First-principles data

[rev-vdW-DF2] C3NNb4 (Fmm2, orthorhombic) (remark: doubtful: it includes the strain energy of another functional's geometry): mixing energy relative to NbN and NbC in the P-6m2 structure = -19.98 meV per atom